DFT results

| compound | symmetry | case | method | remark | result |
|---|---|---|---|---|---|
| non-polar orthorhombic (Pbcn) HfO2 with Ce on 6.25% of the cation sites, with the dopants filling adjacent cation planes in turn, normal to the polar phase's c axis | - | Hf₃₀Ce₂O₆₄ supercell, zero stress | HSE06 on r2SCAN+rVV10 geometries | not checked against measurements | theoretical band gap (counting any defect levels) 4.2 eV |
| B19 MoIr | Pmma, orthorhombic | at the r2SCAN equilibrium geometry, lattice constants ordered b < a < c | HSE06 + Boltzmann transport with a constant mean free path | the same calculation in r2SCAN missed its lab check | apparent carrier density from the size of the mean Hall coefficient at 295 K 4.48 ×10²² cm⁻³; Hall mobility at 295 K per nm of mean free path 2.00 cm²/(V s) |
| elementary step CH₃C(CH)CH* + * → CH₃C(C)CH* + H* on Mo₃Si(110) with Si termination | - | - | r2SCAN+rVV10//rev-vdW-DF2 | the same calculation in rev-vdW-DF2 missed its lab check | activation barrier from the adsorbed reactant 0.81 eV |
| HfO₂/SiO₂ gate stack on Si(001) | - | O atom (bonded to 2 Si at 1.63 to 1.64 Å with an angle of 136°; 2.5 Å from the defect's centre; 0.6 Å into the amorphous SiO2 from the Si/SiO2 interface at the channel's upper face) at interstitial H (charge +1; 1.3 Å into the amorphous SiO2 from the Si/SiO2 interface at the channel's upper face) in a stack | PBEsol ΔSCF on HSE06 geometries | atoms' shifts narrowly missed their lab check; one small model of the interface | final-state (screening) part of the O 1s shift (relative to the mean line inside the amorphous SiO2 on the channel's upper face without the defect) -0.80 eV |